When O interstitial at the Σ3 (111)[11̄0] symmetric tilt grain boundary in CsCl-type RhAl (0.61 nm² per solute atom) is calculated with DFT-r2SCAN (remark: not checked against measurements), the segregation energy at the most stable site, relative to an interstitial site in bulk RhAl (negative = favourable) is -1.14 eV.